DFT results

| Formula | Symmetry | System | Theory | Calculated minimum direct energy gap [eV] |
|---|---|---|---|---|
| tin selenide (SnSe) | - | nanosheet | PBEsol | 0.970 |
| Cd2Zn2Se3Te | Pm | - | HSE06 | 1.774 |